| Compound | Case | Functional | Remark | Result |
|---|---|---|---|---|
| reaction of the SiGe model cluster GeH(OH)₂-SiH₃ with OH⁻ and N(CH₃)₄⁺ in water that breaks the Ge–Si bond | 3 additional explicit water molecules, 1 M preassociated etchant, associative pathway | PBE0-D3(BJ)/SMD//B3LYP-D4 | this method missed its lab check | free energy of the product complex with respect to the isolated reactants at 25 °C -13.0 kJ mol⁻¹ |
| shorted capacitor of monoclinic (P21/c) HfO2 (001) between RuAl(110) electrodes | 8 cation planes thick, clamped to the polar phase's lattice, twofold axis a along the polar phase's long axis, CsCl-type RuAl strained to fit the film, abrupt single-domain model, at the wider of its two interfaces | r2SCAN+rVV10 | not checked against measurements | out-of-plane separation Δz between the film's outermost cations and the electrode's terminating plane 2.66 angstrom; rumpling of the electrode's first atomic plane 0.52 angstrom; areal Bader charge density of the nearer half of the electrode 1.79 e/nm²; avg. Bader charge, outermost film O -1.34 e; maximum O–cation rumpling at the film's termination (positive for O outward) 1.20 angstrom |